Computed values

Q: What does r2SCAN give for In4PAsSb2 (#39) (at 2 GPa)?
A: The longest As bond length in the first coordination shell is 2.634 Å and the relative change in volume ΔV/V0 is -3.486 %.

Q: What does SevenNet-l3i5 (machine-learned potential) give for Nb2TiTa2C5 (#160)?
A: The wavenumber of the lowest-lying optical phonon at the Brillouin zone centre (negative if imaginary) is 76.74 cm⁻¹.

Q: What does PBEsol+DMFT give for FeIr3 (Pm-3m)?
A: The max. long-lived d moment (PM state) is 0.835 μ_B, the maximum equal-time d-shell moment is 2.047 μ_B and the quasiparticle mass enhancement 1/Z is 1.414.

Task: estimate the HSE06+D3 result for C16H11BrO (#14).
Answer: minimum distance from Br to its nearest neighbors 1.926 Å and longest Br bond length in the first coordination shell 1.926 Å

Task: estimate the PBEsol result for Al7As4Sb3 (#146).
Answer: shear sound speed (polycrystalline) 2.930 km s⁻¹ and Debye temperature from elastic wave velocities 330.4 K

Q: What does HISS give for C12H16Cl4N2O6Pt (#2) (at 8 GPa)?
A: The average electron effective mass is 1.23 m0.

Task: estimate the PET-MAD-S 1.6+D3(BJ) (machine-learned potential) result for MgCd2Zn3S6 (#156) (P3m1 chemical order, 7% hetero-pairs).
Answer: energy per atom referenced to the P3m1-ordered phase with 14% unlike pairs 0.311 meV/atom

Q: What does rev-vdW-DF2 give for 1T-zirconium ditelluride (#164) (-1% uniaxial strain parallel to [11-20])?
A: The electronic density of states near the Fermi level (within about 0.2 eV) is 0.337 states/eV per atom, the Fermi-surface average of vF is 4.859 10⁵ m/s, the strain energy is 0.631 meV/atom and the longitudinal stress in uniaxial tension (+) or compression (−) is -0.645 GPa.

Task: estimate the HSEsol result for a sheet of ScGeBiTe4 (remark: doubtful).
Answer: electron affinity (EA) 4.98 eV

Task: estimate the PET-OMat-S (machine-learned potential) result for CsRbK4Br6 (#12).
Answer: ΔHf -1.87 eV per atom

Task: estimate the PBEsol result for CaAg2S2 (P-3m1).
Answer: shear sound speed (polycrystalline) 2.376 km s⁻¹ and Debye temperature from elastic wave velocities 292.4 K

Q: What does PBEsol give for Zr2Ni4GaSb (#164)?
A: The elastic tensor component C33 is 245.2 GPa, the elastic tensor component C44 is 72.68 GPa, the Poisson's ratio (Hill) is 0.309, the speed of sound (longitudinal, polycrystalline) is 5.566 km s⁻¹, the shear sound speed (polycrystalline) is 2.926 km s⁻¹ and the Debye temperature from elastic wave velocities is 396.3 K.